1. MgAu2Zn (space group I-4m2): r2SCAN meta-GGA Au 5d PDOS per atom integrated over occupied states 9.8, Au 5d-band center vs. EF (occupied states) -5.11 eV, Zn 3d PDOS per atom integrated over occupied states 10, Zn 3d-band center vs. EF (occupied states) -7.79 eV
2. MgMn2O4 (space group Cc): r2SCAN+U Mn 3d PDOS per atom integrated over occupied states 4.9, normalized first moment of the occupied Mn 3d projected density of states about the VBM -3.99 eV, O 2p PDOS per atom integrated over occupied states 5.2, normalized first moment of the occupied O 2p projected density of states about the VBM -4.03 eV